Calculated properties

O/Pt(1 ML)/Ru(0001) (1000 L O2 dosed at 250 K) / PET-MAD (a learned potential) / differential O adsorption energy at the final coverage -0.785 eV / average E_ads of O -1.13 eV
oxygen on the (110) face of molybdenum after a 20-langmuir dose of O2 at 450 K / BEEF-vdW (VASP) / differential O adsorption energy at the final coverage -3.06 eV / average E_ads of O -3.74 eV
O/Pt(1 ML)/Ir(111) (1000 L O2 dosed at 700 K) / PET-MAD (a learned potential) / differential O adsorption energy at the final coverage -1.74 eV / average E_ads of O -1.69 eV